First-principles data

formula & symmetry & case & expt. & functional & result \\
\hline
BaSr2NiS2O2 & P1 & - & - & PBEsol & density ρ 4.398 g/cm3; ⟨dNN⟩ 2.251 Å; cell length a 7.437 Å; lattice constant b 7.583 Å; c lattice constant 7.744 Å; average O nearest-neighbor distance 1.820 Å \\
CaAu5Zn & I-4m2 & - & - & PBEsol & density ρ 14.03 g/cm3; ⟨dNN⟩ 2.761 Å; cell length a 7.014 Å; c lattice constant 5.244 Å; ⟨d⟩ from the Ca site to its 12 NNs 3.182 Å \\
Mg3Hf2Ru & P4/mmm & - & - & r²SCAN & density ρ 7.245 g/cm3; ⟨dNN⟩ 2.936 Å; cell length a 3.192 Å; c lattice constant 11.94 Å; ⟨d⟩ from the Hf site to its 13 NNs 3.067 Å \\
LuPd2Ag & P4/mmm & - & - & r²SCAN & density ρ 11.94 g/cm3; ⟨dNN⟩ 2.863 Å; cell length a 4.223 Å; c lattice constant 3.867 Å; ⟨d⟩ from the Lu site to its 12 NNs 2.904 Å \\
WCo & P4/mmm & - & - & r²SCAN & density ρ 15.65 g/cm3; ⟨dNN⟩ 2.623 Å; cell length a 2.647 Å; c lattice constant 3.677 Å; ⟨d⟩ from the Co site to its 12 NNs 2.631 Å \\
half-Heusler NbRuSb & F-43m & -2.4% biaxial strain in the (001) plane & - & r²SCAN & density ρ 9.187 g/cm3; ⟨dNN⟩ 2.648 Å; shortest center-to-vertex distance in the Ru coordination polyhedron 2.648 Å; longest Ru bond length in the first coordination shell 2.648 Å; strain component in the direction normal to (001) 2.413 % \\
MgNbSb & P4/nmm & - & - & r²SCAN & density ρ 6.160 g/cm3; ⟨dNN⟩ 2.895 Å; cell length a 4.261 Å; c lattice constant 7.095 Å; ⟨d⟩ from the Nb site to its 12 NNs 3.001 Å \\
Cd2Mg2S3Se & R3m & - & - & r²SCAN & density ρ 3.738 g/cm3; ⟨dNN⟩ 2.506 Å; cell length a 4.130 Å; c lattice constant 40.46 Å; ⟨d⟩ from the Mg site to its 4 NNs 2.518 Å \\
Zn4Al & Cmmm & - & - & r²SCAN & density ρ 5.917 g/cm3; ⟨dNN⟩ 2.579 Å; cell length a 4.420 Å; lattice constant b 8.362 Å; c lattice constant 4.381 Å; ⟨d⟩ from the Zn site to its 11 NNs 2.798 Å \\
CoPt7 & I4/mmm & - & - & r²SCAN & density ρ 19.83 g/cm3; ⟨dNN⟩ 2.728 Å; cell length a 3.894 Å; c lattice constant 15.73 Å; ⟨d⟩ from the Pt site to its 12 NNs 2.768 Å \\
W3VC2Si2 & P3m1 & - & - & PBEsol & density ρ 11.54 g/cm3; ⟨dNN⟩ 2.214 Å; cell length a 3.063 Å; c lattice constant 12.10 Å; ⟨d⟩ from the V site to its 3 NNs 2.044 Å \\
Ru6Zn2Si3Ge & I4mm & - & - & r²SCAN & density ρ 9.585 g/cm3; ⟨dNN⟩ 2.506 Å; cell length a 4.154 Å; c lattice constant 17.95 Å; average distance from Si to its 8 nearest neighbors 2.516 Å; average distance from Ge to its 8 nearest neighbors 2.530 Å \\
ZnCd4SSeTe3 & Cm & - & - & r²SCAN & density ρ 5.542 g/cm3; ⟨dNN⟩ 2.613 Å; cell length a 14.69 Å; lattice constant b 4.391 Å; c lattice constant 10.82 Å; lattice angle β of the conventional cell 120.0 degrees \\
La4Ga2Pb3Ge3 & C2 & - & - & r²SCAN & density ρ 7.702 g/cm3; ⟨dNN⟩ 2.821 Å; cell length a 6.188 Å; lattice constant b 17.29 Å; c lattice constant 6.186 Å; lattice angle β of the conventional cell 91.09 degrees \\
wurtzite AlAs & P63mc & - & AlAs (F-43m): density 3.7 g/cm³ & r²SCAN & density ρ 3.700 g/cm3; ⟨dNN⟩ 2.456 Å; cell length a 4.005 Å; c lattice constant 6.586 Å; minimum distance from Al to any other atom 2.456 Å \\
RbNaZnSe2 & I-4m2 & - & - & r²SCAN & density ρ 4.081 g/cm3; ⟨dNN⟩ 2.857 Å; cell length a 4.347 Å; c lattice constant 14.29 Å; ⟨d⟩ from the Zn site to its 4 NNs 2.645 Å \\
Mg4Nb2Pd3Au3 & I4/mmm & - & - & r²SCAN & density ρ 9.991 g/cm3; ⟨dNN⟩ 2.810 Å; cell length a 4.140 Å; c lattice constant 23.14 Å; average distance from Pd to its 12 nearest neighbors 2.862 Å; average distance from Au to its 12 nearest neighbors 2.862 Å \\
Ag4Si & Cmmm & - & - & r²SCAN & density ρ 8.550 g/cm3; ⟨dNN⟩ 2.587 Å; cell length a 4.300 Å; lattice constant b 9.584 Å; c lattice constant 4.331 Å; ⟨d⟩ from the Ag site to its 2 NNs 2.587 Å \\
Ti2Pt & I4/mmm & - & - & PBEsol & density ρ 10.40 g/cm3; ⟨dNN⟩ 2.705 Å; cell length a 3.132 Å; c lattice constant 9.468 Å; ⟨d⟩ from the Pt site to its 8 NNs 2.705 Å \\
Ag5Cu3 & P4/mmm & - & - & r²SCAN & density ρ 10.02 g/cm3; ⟨dNN⟩ 2.696 Å; cell length a 2.827 Å \\
In3AlSb2Te6 & C2/m & - & - & PBEsol & density ρ 6.447 g/cm3; ⟨dNN⟩ 2.977 Å; cell length a 7.502 Å; lattice constant b 13.04 Å; c lattice constant 7.698 Å; lattice angle β of the conventional cell 109.2 degrees \\
Mg2SiGeSe6 & R3 & - & - & r²SCAN & density ρ 4.726 g/cm3; ⟨dNN⟩ 2.516 Å; cell length a 6.485 Å; c lattice constant 18.03 Å; ⟨d⟩ from the Si site to its 6 NNs 2.474 Å \\
In5AlSb6 & P3m1 & - & - & r²SCAN & density ρ 5.388 g/cm3; ⟨dNN⟩ 2.793 Å; cell length a 4.577 Å; c lattice constant 22.62 Å; mean radius of the first coordination shell around the antimony site 2.810 Å \\
CdYAsSe & R3m & - & - & r²SCAN & density ρ 4.679 g/cm3; ⟨dNN⟩ 2.678 Å; cell length a 4.472 Å; c lattice constant 21.84 Å; ⟨d⟩ from the Y site to its 4 NNs 2.755 Å \\
SrMgZn2H8 & Cmmm & - & - & HSE06 & density ρ 3.106 g/cm3; ⟨dNN⟩ 1.869 Å; cell length a 5.862 Å; lattice constant b 6.816 Å; c lattice constant 6.711 Å; average distance from H to its 2 nearest neighbors 1.927 Å \\
SrMgGa2 & Fm-3m & - & - & r²SCAN & density ρ 4.446 g/cm3; ⟨dNN⟩ 3.124 Å; cell length a 7.215 Å; ⟨d⟩ from the Ga site to its 8 NNs 3.124 Å \\
Sr3OTe2 & P-3m1 & - & - & HSE06 & density ρ 4.982 g/cm3; ⟨dNN⟩ 3.041 Å; cell length a 4.323 Å; c lattice constant 10.99 Å; ⟨d⟩ from the Te site to its 6 NNs 3.246 Å \\
NbTa2Mo6 & P-31m & - & - & r²SCAN & density ρ 11.66 g/cm3; ⟨dNN⟩ 2.755 Å; cell length a 7.811 Å; c lattice constant 2.778 Å; ⟨d⟩ from the Nb site to its 14 NNs 2.949 Å \\
Ba3Pt3Al2ZnIn3 & Cm & - & - & r²SCAN & density ρ 7.551 g/cm3; ⟨dNN⟩ 2.863 Å; cell length a 7.824 Å; lattice constant b 13.56 Å; c lattice constant 6.595 Å; lattice angle β of the conventional cell 113.3 degrees \\
NaLiHfF6 & P312 & - & - & r²SCAN & density ρ 4.855 g/cm3; ⟨dNN⟩ 2.040 Å; cell length a 5.190 Å; c lattice constant 4.727 Å; ⟨d⟩ from the Hf site to its 6 NNs 2.010 Å \\
TiZn5Sb & P4/mmm & - & - & r²SCAN & density ρ 6.834 g/cm3; ⟨dNN⟩ 2.741 Å; cell length a 3.856 Å; c lattice constant 8.114 Å; mean radius of the first coordination shell around the zinc site 2.762 Å \\
Co3NiAl8 & Pm-3m & - & - & r²SCAN & density ρ 4.219 g/cm3; ⟨dNN⟩ 2.431 Å; cell length a 5.621 Å; average distance from Co to its 8 nearest neighbors 2.429 Å; average distance from Ni to its 8 nearest neighbors 2.450 Å \\